GaAs (F-43m), ordered alloy with Zn on 1 of 8 Ga sites, neutral Ga7ZnAs8 cell of symmetry F-43m by PBEsol -> average lattice constant a (per host unit cell) 5.650 angstrom
rutile TiO2 (P42/mnm), silver at an interstitial site by r2SCAN -> Bader charge of the Ag atom in charge state +3 1.15 e
wurtzite AlN containing 45.8 at.% scandium relative to total cations, stress-free, one quasi-random Al26Sc22N48 cell, lowest unconstrained path found for polarization reversal in 48 formula units by PBEsol (remark: not checked against measurements; the saddle is unconfirmed) -> ferroelectric switching energy barrier 2.7 meV per formula unit
amorphous HfO2 with 6.7 OH per nm², reaction toluidine → toluidine* (which only swaps a proton with the surface; toluidine = p-toluidine), 1.19 nm² cell, gas at 10 Pa by transition-state theory on r2SCAN+rVV10 (remark: this method missed its lab check on sticking probabilities; one patch of a glass that a learned potential made; other bonds change too; the product can fall back, so it assumes a further step that takes 1 s; the step only swaps a proton, and leaves the molecule whole) -> log10(net TOF / s⁻¹) at 150 °C, without competing reactions -0.7, log10(net TOF / s⁻¹) at 250 °C, without competing reactions -0.9, log10(net TOF / s⁻¹) at 350 °C, without competing reactions -3.0, log10(net TOF / s⁻¹) at 450 °C, without competing reactions -4.6
Ir (Fm-3m), Ir divacancy by PBEsol (remark: the same calculation in r2SCAN missed its lab check on diffusion in compounds, but not in pure metals) -> formation energy E_f 3.77 eV
NiAs-type PtPb by RPBE (remark: not checked against measurements) -> ballistic-limit conductance per cross-sectional area, current crossing the (0001) plane 0.613 ×10¹⁵ S/m², ballistic-limit conductance per cross-sectional area, current crossing the (10-10) plane 0.740 ×10¹⁵ S/m², ballistic-limit conductance per cross-sectional area, current crossing the (11-20) plane 0.740 ×10¹⁵ S/m², ballistic-limit conductance per cross-sectional area, current crossing the (10-11) plane 0.699 ×10¹⁵ S/m², direction-averaged specific Sharvin conductance 0.695 ×10¹⁵ S/m²
amorphous In-Zn oxide (In:Zn = 1:3), O atom (bonded to 3 In and 1 Zn; to 3 In and 2 Zn without the defect; 2.68 Å from the defect) at an O vacancy holding two H (charge +2; as one H on metal and a hydroxyl; the missing O was bonded to 3 In and 1 Zn; nearest metals Zn at 2.1 Å, In at 2.1 Å, In at 2.2 Å, In at 2.7 Å and Zn at 2.8 Å) by r2SCAN (remark: such values missed their lab check; a learned potential made the glass) -> ¹⁷O QCC (C_Q) 5.58 MHz, ηQ 0.59
an O vacancy with added H near the interface of amorphous SiO2 on amorphous InGaZnO4, 2.2 Å into the amorphous InGaZnO4 from interface 2 by HSE06 (remark: one site in one model; the defect moves or rebonds away from this site; an unsure charge correction; a lower structure may be missing; the passivant doesn't stay bonded at the defect; binding against interstitial H probably comes from the glass's unlike sites, not an attraction; includes a wider rearrangement of the stack; not checked against measurements) -> energy to release H to an interstitial site 6.0 Å into amorphous InGaZnO4, Fermi level at mid-gap of amorphous InGaZnO4 0.37 eV